DFT results

| formula | system | theory | remark | result |
|---|---|---|---|---|
| amorphous InGaZnO4 | O atom (bonded to 3 In and 1 Zn; 2.65 Å from the defect) at interstitial H (charge +1; as a hydroxyl; nearest metals Zn at 2.2 Å, In at 2.5 Å, In at 2.6 Å, Ga at 2.6 Å and In at 2.7 Å) | HSE06 on r2SCAN geometries | such values missed their lab check; a learned potential made the glass | quadrupole coupling C_Q of ¹⁷O -1.88 MHz |
| amorphous InGaZnO_x (In/Ga/Zn molar ratio 10/1/1) | O atom (bonded to 3 In and 1 Ga; 3.37 Å from the defect) at an O vacancy holding one H (charge -1; as H on metal; the missing O was bonded to 3 In and 1 Zn; nearest metals In at 1.7 Å, In at 2.0 Å, In at 2.3 Å, In at 3.5 Å and In at 3.9 Å) | LAK on r2SCAN geometries | such values missed their lab check; a learned potential made the glass; it may ionize in a larger cell; metals trap two of the electrons, and in HSE06 such forms are almost never as stable as charge +1 | quadrupole coupling C_Q of ¹⁷O 3.68 MHz |
| amorphous InGaZnO_x (In/Ga/Zn molar ratio 1/1/4) | O atom (of a hydroxyl; neighbours Zn at 2.06 Å (which has 3 O), In at 2.27 Å (6 O), In at 2.34 Å (6 O); H at 0.968 Å; 0.97 Å from the defect) at interstitial H (charge -1; as a hydroxyl; nearest metals Zn at 2.3 Å, In at 2.6 Å, Ga at 2.7 Å, In at 2.8 Å and Ga at 2.8 Å) | HSE06 on r2SCAN geometries | such values missed their lab check; a learned potential made the glass; it may ionize in a larger cell; metals trap two of the electrons, and in HSE06 such forms are almost never as stable as charge +1 | quadrupole coupling C_Q of ¹⁷O -6.34 MHz; field-gradient asymmetry η 0.63 |
| amorphous InGaZnO_x (In/Ga/Zn molar ratio 2/1/1) | O atom (bonded to 1 In and 3 Zn; 3.08 Å from the defect) at interstitial H (charge -1; as H on metal; nearest metals Ga at 1.8 Å, In at 2.1 Å, Zn at 2.6 Å, Zn at 2.7 Å and In at 3.0 Å) | LAK on r2SCAN geometries | such values missed their lab check; a learned potential made the glass; usually not the lowest form at this charge; the sign means little, as η is near 1 | quadrupole coupling C_Q of ¹⁷O -3.17 MHz |
| amorphous InGaZnO_x (In/Ga/Zn molar ratio 1/2/1) | O atom (bonded to 2 In and 1 Zn; 2.78 Å from the defect) at an O vacancy holding two H (charge 0; as two H on metals; the missing O was bonded to 1 Ga and 3 Zn; nearest metals Zn at 1.7 Å, Zn at 1.9 Å, Zn at 1.9 Å, Ga at 2.4 Å and In at 3.5 Å) | r2SCAN | such values missed their lab check; a learned potential made the glass; includes a lasting rearrangement of the glass | quadrupole coupling C_Q of ¹⁷O 5.55 MHz; field-gradient asymmetry η 0.35 |
| amorphous InGaZnO_x (In/Ga/Zn molar ratio 1/1/2) | O atom (bonded to 4 Zn at 1.94 to 2.01 Å), quenched sample no. 3, free of defects | HSE06 on r2SCAN geometries | such values missed their lab check; a learned potential made the glass; the sign means little, as η is near 1 | quadrupole coupling C_Q of ¹⁷O -1.82 MHz |
| non-crystalline In-Zn oxide of metal composition In:Zn = 1:1 | O atom (bonded to 3 In and 1 Zn; 3.07 Å from the defect) at an O vacancy holding one H (charge +1; as H on metal; the missing O was bonded to 2 In and 1 Zn; nearest metals Zn at 1.9 Å, In at 1.9 Å, In at 2.1 Å, Zn at 3.4 Å and Zn at 3.5 Å) | r2SCAN | such values missed their lab check; a learned potential made the glass; the sign means little, as η is near 1 | quadrupole coupling C_Q of ¹⁷O 1.67 MHz; field-gradient asymmetry η 0.97 |
| amorphous InGaZnO_x (In/Ga/Zn molar ratio 1/3/2) | O atom (bonded to 3 Ga at 1.86 to 1.90 Å), quenched sample no. 3, free of defects | r2SCAN with semicore states | such values missed their lab check; a learned potential made the glass | quadrupole coupling C_Q of ¹⁷O 5.96 MHz |